Simulation summary

crystal  symmetry  system  functional  theoretical band gap [eV]
Mg3Ir2RhSn3  P-62m  on the lattice of Mg3Ir2RhGa3  HSE12s+SOC  0.00